{"compound": "silicon dangling bond back-bonded to three oxygen atoms near the interface of SiO2 with Si0.75Ge0.25(001) coherently strained to Si", "system": "3.6 Å into the amorphous SiO2 from interface 2, total charge 0, reaction: Si-H + NH3 → Si-NH2 + H2", "method": "r2SCAN + harmonic transition-state theory", "remark": "one path at one site in one model; the reactants have a lower arrangement; only H's modes are counted; no tunnelling; not checked against measurements", "deuterium kinetic isotope effect (k_H/k_D) on the forward rate constant at 125 °C": 4.9, "deuterium kinetic isotope effect (k_H/k_D) on the forward rate constant at 400 °C": 2.7}